Calculated properties

Cu2ZnHfS4 (space group I-42m, No. 121), +1.6% biaxial strain in the (001) plane, other dimensions held by PBEsol (remark: without LO-TO splitting) => highest zone-center phonon frequency 358 cm⁻¹
PtPd2Cd (space group P4/mmm, No. 123) by PBEsol (remark: without LO-TO splitting) => highest zone-center phonon frequency 207 cm⁻¹
Ti2Ni3Al (space group P4/mmm, No. 123) by r2SCAN (remark: without LO-TO splitting) => highest zone-center phonon frequency 323 cm⁻¹
Hf2Ta2Al3 (space group P6/mmm, No. 191) by HISS (remark: without LO-TO splitting) => highest zone-center phonon frequency 496 cm⁻¹
pyrite-type RuS2 (space group Pa-3), at 9 GPa by PBEsol (remark: without LO-TO splitting) => highest zone-center phonon frequency 465 cm⁻¹
Be3CdZn2S6 (space group P3m1, No. 156) by PET-OMat-S (machine-learned potential) (remark: without LO-TO splitting) => highest zone-center phonon frequency 613 cm⁻¹
cubic perovskite BaMoO3 (space group Pm-3m, No. 221), +1.2% biaxial strain in the (001) plane by r2SCAN (remark: without LO-TO splitting) => highest zone-center phonon frequency 552 cm⁻¹
Cu2SiS3 (space group Cmc21, No. 36), -1% uniaxial strain along [100] by PBEsol (remark: without LO-TO splitting) => highest zone-center phonon frequency 546 cm⁻¹